Q: What does r2SCAN+rVV10 give for a gain peak (mostly the O-H stretch of hydrogen-bonded OH bonded to Si; the lower in wavenumber of 2 such) in the infrared difference spectrum (after less before, reacting groups only, field normal to the surface, 20 cm-1 line width) of the step O-H* + SiPh(OMe)3 → O-SiPh(OMe)2* + MeOH on α-cristobalite SiO2(101) with 4.9 single silanols per nm² (1.6 nm² cell) (remark: not checked against measurements; the product may have lower forms)?
A: The increase in infrared intensity per cell (equivalent single line of the same height) is 250 km/mol.

Q: What does r2SCAN+rVV10 give for a gain peak (mostly the symmetric B-H stretch of BH2 bonded to Ge and Si) in the infrared difference spectrum (after less before, reacting groups only, field normal to the surface, 20 cm-1 line width) of the step BH3(g) → BH2* + H* (at the two atoms of one dimer (bare Si and bare Ge)) on otherwise H-covered Si(001)-2×1 (2.4 nm² cell) (remark: not checked against measurements; this method's intensities are noisy on Si and Ge, and weak ones by twofold or more; the product may have lower forms)?
A: The increase in infrared intensity per cell (equivalent single line of the same height) is 18 km/mol.